amorphous SiO₂ slab bearing 4.1 OH per square nanometer of surface, band of the wag of CH2 bonded to C and N (mixed with the umbrella of CH3 bonded to C; 2 modes per cell) at the reacting site before the step (O)2Hf(NEtMe)2* + H2O → (O)2Hf(NEtMe)(OH)* + HNEtMe (earlier: Hf(NEtMe)4 binds at O-H and loses NEtMe as HNEtMe, then the grafted group loses NEtMe as HNEtMe to another O-H), slab model with a cell area of 1.5 nm² by rev-vdW-DF2 (remark: such values missed their lab check in r2SCAN+rVV10; one small patch, and a learned potential made the glass) -> intensity-weighted average harmonic wavenumber 1333 cm^-1